Calculated properties

Task: estimate the GGA-PBEsol result for the (11-20) surface of LaAuCu2 (R3m) (4.3 Å film).
Answer: specific surface energy 1.21 J/m²

Q: What does DFT-LDA give for the (110) surface of ZrTiAg (I4mm) (8.7 Å film) (remark: doubtful: it includes the strain energy of another functional's geometry)?
A: The specific surface energy is 1.98 J/m².

Task: estimate the PET-OMat-S (machine-learned potential) result for the (101) surface of MnFeAl (P4/nmm) (10.7 Å film).
Answer: specific surface energy 2.36 J/m²

Task: estimate the MACE-MPA-0 (machine-learned potential) result for a Ni3In2(10-11) slab (P6_3/mmc, #194) (film thickness 8.5 Å).
Answer: specific surface energy 1.14 J/m²

Task: estimate the r2SCAN meta-GGA result for the (001) surface of Mg2Si (Pnma) (8.0 Å film).
Answer: specific surface energy 0.78 J/m²

Task: estimate the HSE12s result for a Ni2ZrGe2(100) slab (I4/mmm, #139) (film thickness 3.8 Å) (remark: doubtful: it includes the strain energy of another functional's geometry).
Answer: specific surface energy 1.80 J/m²

Task: estimate the r2SCAN meta-GGA result for a SrSbS2I(110) slab (P2_1/m, #11) (film thickness 4.2 Å).
Answer: specific surface energy 0.16 J/m²

Task: estimate the HSE12s result for a MgNiSi(010) slab (Pnma, #62) (film thickness 9.9 Å) (remark: doubtful: it includes the strain energy of another functional's geometry).
Answer: specific surface energy 1.48 J/m²

Task: estimate the DFT-LDA result for a Hf5In(10-10) slab (P-62m, #189) (film thickness 18.8 Å) (remark: doubtful: it includes the strain energy of another functional's geometry).
Answer: specific surface energy 2.47 J/m²

Q: What does r2SCAN meta-GGA give for a Ta6VFe(100) slab (I4/mmm, #139) (film thickness 11.2 Å)?
A: The specific surface energy is 2.66 J/m².

Task: estimate the GGA-PBEsol result for the (100) surface of Mg2Cd3Se2Te3 (I-4m2) (4.5 Å film).
Answer: specific surface energy 0.29 J/m²

Task: estimate the HSE06 hybrid DFT result for the (001) surface of NaRuPb2O6 (P21/c) (8.1 Å film) (remark: doubtful: it includes the strain energy of another functional's geometry).
Answer: specific surface energy 0.39 J/m²

Task: estimate the DFT-LDA result for a RbLi2F3(100) slab (Immm, #71) (film thickness 9.6 Å) (remark: doubtful: it includes the strain energy of another functional's geometry).
Answer: specific surface energy 0.56 J/m²

Q: What does r2SCAN meta-GGA give for a Mn3Ir(111) slab (Pm-3m, #221) (film thickness 8.2 Å) (remark: doubtful)?
A: The specific surface energy is 1.52 J/m².

Q: What does HSEsol give for a MgSc2B6(10-10) slab (P6/mmm, #191) (film thickness 14.0 Å) (remark: doubtful: it includes the strain energy of another functional's geometry)?
A: The specific surface energy is 3.30 J/m².

Task: estimate the r²SCAN+rVV10+SOC result for an ordered Hg0.4Zn0.6Te(010) slab (Cm, #8) (film thickness 8.8 Å) (remark: doubtful: it includes the strain energy of another functional's geometry).
Answer: specific surface energy 0.34 J/m²